Task: estimate the RPBE result for an ordered alloy with Sc substituting for 1 of 8 Ti atoms in N1 Ti1 (space group Fm3̄m, cubic) (neutral Ti7ScN8 cell of symmetry Fm-3m, in tension along [100], other stresses relaxed).
Answer: true tensile stress at 13.7% strain 27.5 GPa, true tensile stress at 15% strain 27.4 GPa and true tensile stress at 17.5% strain 26.6 GPa

Q: What does DFT (PBEsol) give for As1 In1 (space group F4̄3m, cubic) (in tension along [221], other stresses relaxed)?
A: The true tensile stress at 21.2% strain is 8.56 GPa.